DFT results

KNiVF6 (Imma) was studied in PBE+U, where its largest local magnetic moment (spin contribution) equals 1.890 Bohr magnetons. Within HSE06+D3(BJ)-ATM, ordered Hf0.25Ti0.75O2 (No. 12) (ε_[001] = +1.6%, uniaxial) is found to have a computed E_g of 3.43 eV. Within PBE, Fe3GeS4O (No. 187) (ε_biax = +1.2% in the (0001) plane) is found to have a unit cell dimension a of 7.122 angstrom, a length of lattice vector c of 3.560 angstrom, a theoretical density of 4.081 g/cm³, an average nearest-neighbor distance ⟨d_NN⟩ of 2.233 angstrom, a distance from sulfur to the closest atom in its first coordination shell of 2.321 angstrom and a first-shell S bond distance (max.) of 2.501 angstrom. Within GW (G0W0 from PBE), Ga2AlAs3 (No. 156) is found to have a computed minimum direct band gap of 1.204 eV.